Calculated properties

A hole trapped by its own lattice distortion in marcasite-type RuP<sub>2</sub> in Pnnm, #58 was studied in r2SCAN (remark: no self-trapped carrier was found), where its E<sub>ST</sub> equals 0.00 eV.

Within r2SCAN+rVV10, a self-localized electron in Nb<sub>2</sub>OF<sub>8</sub> in P2/c, #13 is found to have an E<sub>ST</sub> of 0.87 eV, an energy level below the conduction band minimum of 2.07 eV and a structural distortion energy ΔE<sub>dist</sub> of 1.20 eV.

Within r2SCAN+rVV10, a self-localized electron in InP (remark: no self-trapped carrier was found) is found to have an E<sub>ST</sub> of 0.00 eV.

A hole trapped by its own lattice distortion in Al<sub>2</sub>BiSe<sub>4</sub> in P4/nnc, #126 was studied in r2SCAN+rVV10, where its E<sub>ST</sub> equals 0.26 eV, its trap level above the valence band edge equals 0.73 eV and its structural distortion energy ΔE<sub>dist</sub> equals 0.47 eV.

Within r2SCAN, a self-localized electron in Ag<sub>3</sub>AsS<sub>4</sub> in Pmn2<sub>1</sub>, #31 (remark: no self-trapped carrier was found) is found to have an E<sub>ST</sub> of 0.00 eV.

Within r2SCAN, a self-localized electron in CdCu<sub>2</sub>GeSe<sub>4</sub> in Pmn2<sub>1</sub>, #31 (remark: no self-trapped carrier was found) is found to have an E<sub>ST</sub> of 0.00 eV.

A self-trapped hole in Ba3(BO3)As in P63/mmc was studied in r2SCAN (remark: no self-trapped carrier was found), where its E<sub>ST</sub> equals 0.00 eV.

A self-trapped electron in Sr3Mg2Cu2As4 in P-3m1 was studied in r2SCAN (remark: no self-trapped carrier was found), where its E<sub>ST</sub> equals 0.00 eV.

Within r2SCAN+rVV10, a self-localized electron in CdAs<sub>2</sub> in I4<sub>1</sub>22, #98 (remark: no self-trapped carrier was found) is found to have an E<sub>ST</sub> of 0.00 eV.

A self-trapped hole in Sr2ScGaO5 in Ima2 was studied in r2SCAN, where its E<sub>ST</sub> equals 0.45 eV, its trap level above the valence band edge equals 1.59 eV and its structural distortion energy ΔE<sub>dist</sub> equals 1.14 eV.

A self-localized electron in SnCd<sub>2</sub>SiAs<sub>4</sub> in I-4, #82 was studied in r2SCAN+rVV10 (remark: no self-trapped carrier was found), where its E<sub>ST</sub> equals 0.00 eV.

Within r2SCAN, a self-localized electron in AlRbSiO<sub>4</sub> in Pna2<sub>1</sub>, #33 (remark: no self-trapped carrier was found) is found to have an E<sub>ST</sub> of 0.00 eV.

A self-localized electron in As<sub>2</sub>Se<sub>3</sub> in P-1, #2 was studied in r2SCAN+rVV10 (remark: no self-trapped carrier was found), where its E<sub>ST</sub> equals 0.00 eV.

A self-localized electron in anticotunnite Li<sub>2</sub>O was studied in r2SCAN, where its E<sub>ST</sub> equals 0.82 eV, its energy level below the conduction band minimum equals 3.01 eV and its structural distortion energy ΔE<sub>dist</sub> equals 2.19 eV.

A self-localized electron in brannerite-type V<sub>2</sub>MgO<sub>6</sub> in C2/m, #12 was studied in r2SCAN, where its E<sub>ST</sub> equals 0.42 eV, its energy level below the conduction band minimum equals 1.15 eV, its structural distortion energy ΔE<sub>dist</sub> equals 0.73 eV and its hopping barrier equals 0.12 eV.

Within r2SCAN, a self-trapped hole in Ba3MgNb2O9 in P-3m1 is found to have an E<sub>ST</sub> of 0.48 eV, a trap level above the valence band edge of 1.66 eV, a structural distortion energy ΔE<sub>dist</sub> of 1.18 eV and a hopping barrier of 0.16 eV.

Within r2SCAN, a self-localized electron in AlInN<sub>2</sub> in I-42d, #122 (remark: no self-trapped carrier was found) is found to have an E<sub>ST</sub> of 0.00 eV.

A self-trapped hole in Ag3BO3 in R-3c was studied in r2SCAN (remark: no self-trapped carrier was found), where its E<sub>ST</sub> equals 0.00 eV.

A self-localized electron in MgSrGe in Pnma, #62 was studied in r2SCAN (remark: no self-trapped carrier was found), where its E<sub>ST</sub> equals 0.00 eV.

Within r2SCAN, a hole trapped by its own lattice distortion in Zn<sub>2</sub>SeS in R3m, #160 (remark: no self-trapped carrier was found) is found to have an E<sub>ST</sub> of 0.00 eV.

Within r2SCAN, a self-trapped hole in Mg2HfO4 in C2/m is found to have an E<sub>ST</sub> of 0.77 eV, a trap level above the valence band edge of 2.25 eV, a structural distortion energy ΔE<sub>dist</sub> of 1.48 eV and a hopping barrier of 0.24 eV.

A self-trapped electron in Zn4SeS3 in R3m was studied in r2SCAN (remark: no self-trapped carrier was found), where its E<sub>ST</sub> equals 0.00 eV.

A self-trapped hole in SrMgP3O2N5 in P21/c was studied in r2SCAN, where its E<sub>ST</sub> equals 0.43 eV, its trap level above the valence band edge equals 1.17 eV, its structural distortion energy ΔE<sub>dist</sub> equals 0.74 eV and its hopping barrier equals 0.14 eV.

A hole trapped by its own lattice distortion in AuNa<sub>2</sub>Sb in Cmcm, #63 was studied in r2SCAN+rVV10 (remark: no self-trapped carrier was found), where its E<sub>ST</sub> equals 0.00 eV.

A small hole polaron in Ba3ThSe5S2 in Imm2, No. 44 was studied in r2SCAN+rVV10, where its E<sub>ST</sub> equals 0.07 eV, its trap level above the valence band edge equals 0.44 eV, its structural distortion energy ΔE<sub>dist</sub> equals 0.37 eV and its hopping barrier equals 0.07 eV.

Within r2SCAN+rVV10, a self-localized electron in Ba<sub>2</sub>OTe in P4/nmm, #129 (remark: no self-trapped carrier was found) is found to have an E<sub>ST</sub> of 0.00 eV.

Within r2SCAN+rVV10, a self-localized electron in Ga<sub>2</sub>TeSe<sub>4</sub> in I4/m, #87 is found to have an E<sub>ST</sub> of 0.12 eV, an energy level below the conduction band minimum of 0.79 eV and a structural distortion energy ΔE<sub>dist</sub> of 0.67 eV.

Within r2SCAN, a self-trapped hole in HgCd2O3 in R-3m (remark: no self-trapped carrier was found) is found to have an E<sub>ST</sub> of 0.00 eV.

A self-localized electron in Ti<sub>4</sub>BaO<sub>9</sub> in Pmmn, #59 was studied in r2SCAN, where its E<sub>ST</sub> equals 0.24 eV, its energy level below the conduction band minimum equals 0.96 eV, its structural distortion energy ΔE<sub>dist</sub> equals 0.72 eV and its hopping barrier equals 0.05 eV.

Within r2SCAN, a self-localized electron in Mo<sub>3</sub>InLiO<sub>8</sub> in P3m1, #156 is found to have an E<sub>ST</sub> of 0.31 eV, an energy level below the conduction band minimum of 0.77 eV, a structural distortion energy ΔE<sub>dist</sub> of 0.46 eV and a hopping barrier of 0.11 eV.

A self-localized electron in Cs<sub>2</sub>SnN<sub>6</sub>H<sub>12</sub> in P-3, #147 was studied in r2SCAN+rVV10 (remark: no self-trapped carrier was found), where its E<sub>ST</sub> equals 0.00 eV.

A self-localized electron in tetragonal YOF was studied in r2SCAN (remark: the carrier may be free), where its E<sub>ST</sub> equals 0.66 eV, its energy level below the conduction band minimum equals 2.26 eV and its structural distortion energy ΔE<sub>dist</sub> equals 1.60 eV.